Calculated properties

Q: What does DFT (r2SCAN) give for the Sc$_2$Se$_2$S(010) surface (C2/m)?
A: The VBM depth below vacuum is 5.59 eV.

Task: estimate the DFT (r2SCAN) result for the (201) surface of BaB2C2 (P4/mbm).
Answer: VBM depth below vacuum 3.11 eV

Task: estimate the DFT (r2SCAN) result for the NaHf$_5$Ta$_3$Sb$_4$S$_{24}$(0001) surface (P312).
Answer: VBM depth below vacuum 5.56 eV

Q: What does r²SCAN+rVV10 give for the (100) face of PaO(BO$_3$) (C2/m)?
A: The VBM depth below vacuum is 7.20 eV.

Task: estimate the r²SCAN+rVV10 result for the (0001) surface of MgZrCl6 (P-31c).
Answer: VBM depth below vacuum 8.54 eV

Task: estimate the DFT (PBEsol) result for the SnSiO$_4$(112) surface (Cmcm).
Answer: VBM depth below vacuum 7.37 eV

Q: What does DFT (r2SCAN) give for the CuBe$_2$P$_2$N$_5$(150) surface (C222$_1$)?
A: The VBM depth below vacuum is 4.99 eV.

Task: estimate the DFT (r2SCAN) result for the ScTiRh$_2$SbTe(112) surface (P-4m2).
Answer: VBM depth below vacuum 4.07 eV

Task: estimate the r²SCAN+rVV10 result for the TlLaMgTeO$_6$(001) surface (P4/nmm).
Answer: VBM depth below vacuum 4.89 eV

Q: What does r²SCAN+rVV10 give for the Na$_4$CuSc$_2$In$_3$ZrS$_{12}$(001) surface (P2/m)?
A: The VBM depth below vacuum is 6.49 eV.

Task: estimate the r²SCAN+U+rVV10 result for the Cu$_2$O(081) surface (Cmme).
Answer: VBM depth below vacuum 5.78 eV
As measured, Cu2O (Pn-3m) has an ionisation energy of 5.4 eV.

Task: estimate the r²SCAN+rVV10 result for the (211) surface of cubic perovskite BaGeO3 (Pm-3m).
Answer: VBM depth below vacuum 6.01 eV

Q: What does DFT (r2SCAN) give for the (001) surface of CuTaS3 (Pnma)?
A: The VBM depth below vacuum is 5.75 eV.

Task: estimate the r²SCAN+rVV10 result for the BaAl$_2$Si$_4$S$_{12}$(110) surface (P4/mcc).
Answer: VBM depth below vacuum 5.36 eV

Task: estimate the DFT (r2SCAN) result for the BeInSiN$_3$(010) surface (Cc).
Answer: VBM depth below vacuum 5.68 eV

Task: estimate the r²SCAN+rVV10 result for the Rb$_2$NiTe$_2$(110) surface (C2/m) (spin-restricted).
Answer: VBM depth below vacuum 2.94 eV